First-principles data

- MgTe2O5 (Pbcn, No. 60), Nd_Te: r2SCAN with HSE06 band edges (remark: further charges may be stable) zero-phonon line for electron capture in charge state 0 2.56 eV, reorganization energy for electron capture by the q = 0 defect 1.33 eV, ⟨ħω⟩ (e⁻ capture, initial q = 0) 41 meV, lower limit on the Huang–Rhys factor for electron capture by a center of charge 0 32.3, classical energy barrier to non-radiative electron capture by the defect in charge state 0 0.29 eV, peak photon energy emitted if electron capture by the 0 charge state is radiative 1.23 eV
- LN-type ZnSnO3, Al_Sn: r2SCAN with HSE06 band edges zero-phonon line for electron capture in charge state 0 2.18 eV, reorganization energy for electron capture by the q = 0 defect 1.06 eV, ⟨ħω⟩ (e⁻ capture, initial q = 0) 51 meV, lower limit on the Huang–Rhys factor for electron capture by a center of charge 0 20.7, classical energy barrier to non-radiative electron capture by the defect in charge state 0 0.30 eV, peak photon energy emitted if electron capture by the 0 charge state is radiative 1.12 eV
- ZrO2 (Pca21), interstitial Ni: DD-RSH-CAM no-phonon line energy for hole trapping by the defect in charge state +1 4.65 eV, relaxation energy E_rel (hole capture, initial charge +1) 1.65 eV, emission peak energy for radiative hole capture in charge state +1 3.00 eV, FWHM at 300 K of the luminescence from hole capture by a centre of charge +1 0.80 eV
- forsterite (Mg2SiO4), V_O, Wyckoff position 8d at (0.16, 0.53, 0.28): r2SCAN with HSE06 band edges (remark: further charges may be stable) zero-phonon line for electron capture in charge state +1 3.42 eV, reorganization energy for electron capture by the q = +1 defect 1.44 eV, ⟨ħω⟩ (e⁻ capture, initial q = +1) 72 meV, lower limit on the Huang–Rhys factor for electron capture by a center of charge +1 19.9, classical energy barrier to non-radiative electron capture by the defect in charge state +1 0.68 eV, peak photon energy emitted if electron capture by the +1 charge state is radiative 1.98 eV
- As2Se3 (C2/m, No. 12), Ge_As, 4i site at (0.3, 0, 0.86): DD-RSH-CAM no-phonon line energy for hole trapping by the defect in charge state -1 0.51 eV, relaxation energy E_rel (hole capture, initial charge -1) 0.23 eV, average phonon energy for hole capture in charge state -1 18 meV, lower-bound estimate of the Huang–Rhys parameter S for hole trapping in charge state -1 12.7, classical activation energy for non-radiative capture of a hole by the defect with charge -1 0.09 eV, emission peak energy for radiative hole capture in charge state -1 0.28 eV
- K2MgH4 (I4/mmm, No. 139), Ba_K: r2SCAN with HSE06 band edges no-phonon line energy for hole trapping by the defect in charge state 0 4.06 eV, relaxation energy E_rel (hole capture, initial charge 0) 0.45 eV, average phonon energy for hole capture in charge state 0 91 meV, lower-bound estimate of the Huang–Rhys parameter S for hole trapping in charge state 0 5.0, classical activation energy for non-radiative capture of a hole by the defect with charge 0 7.21 eV, emission peak energy for radiative hole capture in charge state 0 3.61 eV
- ZrF4 (P21/c), Sb on Zr's site: r2SCAN with HSE06 band edges no-phonon line energy for hole trapping by the defect in charge state -1 4.11 eV, relaxation energy E_rel (hole capture, initial charge -1) 1.60 eV, average phonon energy for hole capture in charge state -1 62 meV, lower-bound estimate of the Huang–Rhys parameter S for hole trapping in charge state -1 25.6, classical activation energy for non-radiative capture of a hole by the defect with charge -1 0.99 eV, emission peak energy for radiative hole capture in charge state -1 2.51 eV
- chalcopyrite ZnSiAs2 (I-42d), O on As's site: r2SCAN with HSE06 band edges zero-phonon line for electron capture in charge state 0 1.03 eV, reorganization energy for electron capture by the q = 0 defect 1.07 eV, ⟨ħω⟩ (e⁻ capture, initial q = 0) 16 meV, lower limit on the Huang–Rhys factor for electron capture by a center of charge 0 66.9, classical energy barrier to non-radiative electron capture by the defect in charge state 0 0.00 eV
- ZnSc2O4 (Fd-3m, No. 227), Mg_Sc: r2SCAN with HSE06 band edges (remark: further charges may be stable) zero-phonon line for electron capture in charge state 0 4.12 eV, reorganization energy for electron capture by the q = 0 defect 1.18 eV, ⟨ħω⟩ (e⁻ capture, initial q = 0) 54 meV, lower limit on the Huang–Rhys factor for electron capture by a center of charge 0 21.9, classical energy barrier to non-radiative electron capture by the defect in charge state 0 1.84 eV, peak photon energy emitted if electron capture by the 0 charge state is radiative 2.94 eV
- Hf3TiO8 (P-1, No. 2), H_i: HSE06 no-phonon line energy for hole trapping by the defect in charge state 0 3.47 eV, relaxation energy E_rel (hole capture, initial charge 0) 1.12 eV, emission peak energy for radiative hole capture in charge state 0 2.35 eV, FWHM at 300 K of the luminescence from hole capture by a centre of charge 0 0.70 eV
- Ca3Al3NbSi2O14 (P321), Mg on Al's site: r2SCAN with HSE06 band edges zero-phonon line for electron capture in charge state 0 4.17 eV, reorganization energy for electron capture by the q = 0 defect 1.76 eV, ⟨ħω⟩ (e⁻ capture, initial q = 0) 69 meV, lower limit on the Huang–Rhys factor for electron capture by a center of charge 0 25.6, classical energy barrier to non-radiative electron capture by the defect in charge state 0 0.82 eV, peak photon energy emitted if electron capture by the 0 charge state is radiative 2.40 eV
- T-YTaO4 (I41/a, No. 88), V_Y: r2SCAN with HSE06 band edges (remark: further charges may be stable) zero-phonon line for electron capture in charge state -2 4.79 eV, reorganization energy for electron capture by the q = -2 defect 1.63 eV, ⟨ħω⟩ (e⁻ capture, initial q = -2) 43 meV, lower limit on the Huang–Rhys factor for electron capture by a center of charge -2 38.1, classical energy barrier to non-radiative electron capture by the defect in charge state -2 1.53 eV, peak photon energy emitted if electron capture by the -2 charge state is radiative 3.16 eV
- Ge(SeO3)2 (Pa-3, No. 205), As_Ge: r2SCAN with HSE06 band edges no-phonon line energy for hole trapping by the defect in charge state -1 3.49 eV, relaxation energy E_rel (hole capture, initial charge -1) 1.03 eV, average phonon energy for hole capture in charge state -1 74 meV, lower-bound estimate of the Huang–Rhys parameter S for hole trapping in charge state -1 14.0, classical activation energy for non-radiative capture of a hole by the defect with charge -1 1.46 eV, emission peak energy for radiative hole capture in charge state -1 2.46 eV
- 3C-SiC (F-43m, No. 216), Ru_Si: HSE06 zero-phonon line for electron capture in charge state +1 1.43 eV, reorganization energy for electron capture by the q = +1 defect 0.24 eV, ⟨ħω⟩ (e⁻ capture, initial q = +1) 91 meV, lower limit on the Huang–Rhys factor for electron capture by a center of charge +1 2.7, classical energy barrier to non-radiative electron capture by the defect in charge state +1 1.46 eV, peak photon energy emitted if electron capture by the +1 charge state is radiative 1.19 eV
- MgZnSeS (R3m, No. 160), V_Mg: r2SCAN with HSE06 band edges zero-phonon line for electron capture in charge state -1 1.57 eV, reorganization energy for electron capture by the q = -1 defect 0.57 eV, ⟨ħω⟩ (e⁻ capture, initial q = -1) 22 meV, lower limit on the Huang–Rhys factor for electron capture by a center of charge -1 25.8, classical energy barrier to non-radiative electron capture by the defect in charge state -1 0.44 eV, peak photon energy emitted if electron capture by the -1 charge state is radiative 1.01 eV
- Mg2HgZnS4 (I-42m, No. 121), Li_Hg: r2SCAN with HSE06 band edges (remark: further charges may be stable) zero-phonon line for electron capture in charge state 0 2.16 eV, reorganization energy for electron capture by the q = 0 defect 0.76 eV, ⟨ħω⟩ (e⁻ capture, initial q = 0) 28 meV, lower limit on the Huang–Rhys factor for electron capture by a center of charge 0 27.6, classical energy barrier to non-radiative electron capture by the defect in charge state 0 0.65 eV, peak photon energy emitted if electron capture by the 0 charge state is radiative 1.40 eV